Simulation summary

| Formula | Space group | Case | Functional | Remark | Result |
|---|---|---|---|---|---|
| amorphous Al$_2$O$_3$ on ($\bar{2}$01) β-Ga$_2$O$_3$ | - | O atom (bonded to 3 Al at 1.74 to 1.99 Å; 2.0 Å from the defect's centre; 4.1 Å into the amorphous Al2O3 from the interface) at an O vacancy (charge +2; 2.6 Å into the amorphous Al2O3 from the interface) in a stack | r²SCAN ΔSCF on HSE06 geometries | atoms' shifts narrowly missed their lab check; one small model of the interface; the glass has partly ordered; includes a wider rearrangement of the stack; includes this model's interface dipole | core-level O 1s binding-energy shift relative to the mean line inside the β-Ga$_2$O$_3$ without the defect 0.82 eV |
| Ga vacancy near the SiO$_2$ interface on both polar faces of GaN | - | d = 3.3 Å from interface 1 into GaN, (0001) Ga-face of GaN abutting SiO$_2$, NN: 4 N | HSE | one site in one model; a broken-symmetry spin state | total spin magnetic moment (q = +1) 0.00 μ_B; R$_{min}$(N-N) across the vacancy (charge +1) 3.57 Å; Hirshfeld spin moment of the N atom carrying the most spin, charge state +1 -0.80 μ_B |
| wurtzite GaN | - | B$_\text{Ga}$-P$_\text{N}$ pair, charge 0, Cs symmetry, local vibrational mode: the highest of 7 | r²SCAN | - | mode kinetic energy fraction on the defect B 0.68; mode kinetic energy fraction on N at 1.64 Å from the defect B atom (higher value of 2 such neighbors) 0.08; fraction of the mode's kinetic energy on an N atom 1.64 Å from the defect's B (smaller fraction of 2 such atoms) 0.08; fraction of the mode's kinetic energy on one N atom 1.65 Å from the defect B atom 0.06; kinetic energy distribution (KED) fraction for one phosphorus atom 1.96 Å from the defect's boron 0.03; angle between the c axis and the displacement of the defect B atom 72 ° |
| ZrB$_2$ | P6/mmm, no. 191 | vacancy-mediated lanthanum diffusion, Zr-site species + V_Zr pair, chemical-potential range cut off by elemental precipitation or spontaneous vacancies, stability against other compounds not imposed | optB86b-vdW on r²SCAN geometries | the same calculation in r2SCAN missed its lab check; may not be converged with the cell's size; diffusion in real samples may be far faster | E$_a$ for diffusion, equilibrium c$_v$, Zr-rich 11.15 eV; E$_a$ for diffusion, equilibrium c$_v$, B-rich 7.99 eV |